According to EAM (force field), Ta3Mo (space group P4/mmm, No. 123) has an alloy formation energy referenced to the Im-3m phases of molybdenum and tantalum of -71.55 meV/atom. According to PET-OMAD-S (machine-learned potential), TaMo3 (space group Fm-3m, No. 225) has an alloy formation energy referenced to the Im-3m phases of molybdenum and tantalum of -103.5 meV/atom.